DFT results

r2SCAN+rVV10 predicts that a free-standing 6-cation-layer (011̄1) slab of hexagonal P-3m1 La₂O₃ (indexed on a 3.9 × 3.9 × 6.1 Å cell, 2×1 cell, with 3 HF taken up on each face per 55 Å² cell) (remark: not checked against measurements) has a surface relaxation of the metal-layer spacing d_1,2 compared with the bulk crystal (first layer outermost, mean of both surfaces) of 2.8 %, a surface relaxation of the metal-layer spacing d_2,3 compared with the bulk crystal (first layer outermost, mean of both surfaces) of 1.8 % and a surface relaxation of the metal-layer spacing d_3,4 compared with the bulk crystal (first layer outermost, mean of both surfaces) of -0.5 %.
r2SCAN+rVV10 predicts that a substrate-free Hf₀.₅Zr₀.₅O₂ film 6 cation layers thick, cut parallel to the (010) plane of the antipolar Pbca crystal (indexed on a 10.0 × 5.2 × 5.1 Å cell, Hf and Zr in alternate planes, with 2 × (O replaced by 2 F) on each face per 51 Å² cell) (remark: not checked against measurements) has a deviation of the cation interplanar spacing d_1,2 from its bulk value (planes indexed from the higher-vacuum-level surface) of -1.1 %, a deviation of the cation interplanar spacing d_2,3 from its bulk value (planes indexed from the higher-vacuum-level surface) of 0.3 %, a deviation of the cation interplanar spacing d_3,4 from its bulk value (planes indexed from the higher-vacuum-level surface) of -0.2 %, a deviation of the cation interplanar spacing d_4,5 from its bulk value (planes indexed from the higher-vacuum-level surface) of 0.3 % and a deviation of the cation interplanar spacing d_5,6 from its bulk value (planes indexed from the higher-vacuum-level surface) of -1.1 %.